Simulation summary

## CuAl3(010) surface (space group C2/m, monoclinic), 5.6 Å thin film
PET-OMAD-S (machine-learned potential) results
surface energy per unit area: 1.13 J/m2

## TiNiSi2 (space group Pmmn), (100) surface, 5.8 Å film
LDA results
remark: doubtful: it includes the strain energy of another functional's geometry
surface energy per unit area: 1.63 J/m2

## Co2ZrSi2 (space group I4/mmm), (100) surface, 5.6 Å film
revPBE results
remark: doubtful: it includes the strain energy of another functional's geometry
surface energy per unit area: 2.41 J/m2

## ordered In0.75Ga0.25P(010) surface (space group Cm, monoclinic), 4.1 Å thin film
r2SCAN results
surface energy per unit area: 0.59 J/m2